a-InGaZnO4 at a low density of 5.24 g/cm³, Zn atom (bonded to 4 O; 2.11 Å from the defect) at an O vacancy holding one H (charge +1; as H on metal; the missing O was bonded to 1 Ga and 2 Zn; nearest metals Ga at 1.9 Å, Zn at 2.1 Å, Zn at 2.2 Å, Zn at 3.0 Å and Ga at 3.0 Å) / r2SCAN (remark: such values missed their lab check; a learned potential made the glass; includes a lasting rearrangement of the glass) / electric quadrupole interaction constant C_Q(⁶⁷Zn) -20.6 MHz / asymmetry parameter of the nuclear quadrupole interaction 0.77